Computed values

Crystal	Space group	Case	Theory	Result
tetragonal Mg3Ca	I4/mmm	with the lattice vectors of Mg3Y	vdW-DF-cx	density of states within about 0.2 eV of the Fermi level 0.641 states/eV per atom
CaNi2Ga	R-3m	-	DFT-PBEsol	density of states within about 0.2 eV of the Fermi level 0.628 states/eV per atom; mean Fermi velocity 4.446 10⁵ m/s; shear modulus (Hill average) 33.46 GPa; Young's modulus (Hill average) 87.39 GPa; elastic constant C11 185.1 GPa; elastic constant C12 82.64 GPa